Calculations on a Zn atom (bonded to 4 O at 1.88 to 2.02 Å) in In-Ga-Zn oxide (amorphous, 1:3:6 metal atomic ratio) (defect-free, quenched sample 4) with r2SCAN (remark: such values missed their lab check; a learned potential made the glass) yield an electric quadrupole interaction constant C_Q(⁶⁷Zn) of 13.9 MHz and an EFG asymmetry parameter η of 0.41.
With HSE06 on r2SCAN geometries, we obtain for a Zn atom (bonded to 4 O at 1.89 to 2.04 Å) in amorphous InGaZnO₄ generated with a cooling rate of 3 K/ps (defect-free, quenched sample 5) (remark: such values missed their lab check; a learned potential made the glass) an electric quadrupole interaction constant C_Q(⁶⁷Zn) of 17.9 MHz.
Calculations on a Zn atom (bonded to 4 O; 3.49 Å from the defect) at an O vacancy holding one H (charge +1; as H on metal; the missing O was bonded to 1 Ga and 3 Zn; nearest metals Zn at 1.5 Å, Zn at 2.1 Å, Zn at 2.1 Å, Ga at 2.4 Å and Zn at 3.4 Å) in amorphous oxide of Ga and Zn in the atomic ratio 1:5 with HSE06 on r2SCAN geometries (remark: such values missed their lab check; a learned potential made the glass) yield an electric quadrupole interaction constant C_Q(⁶⁷Zn) of 27.0 MHz.
Calculations on a Zn atom (bonded to 4 O; 3.25 Å from the defect) at an O vacancy holding one H (charge -1; as H on metal; the missing O was bonded to 2 In, 1 Ga and 1 Zn; nearest metals Ga at 1.9 Å, Zn at 1.9 Å, In at 2.1 Å, In at 2.3 Å and In at 3.7 Å) in In-Ga-Zn oxide (amorphous, 3:1:2 metal atomic ratio) with LAK on r2SCAN geometries (remark: such values missed their lab check; a learned potential made the glass; metals trap two of the electrons, and in HSE06 such forms are almost never as stable as charge +1) yield an electric quadrupole interaction constant C_Q(⁶⁷Zn) of -20.4 MHz.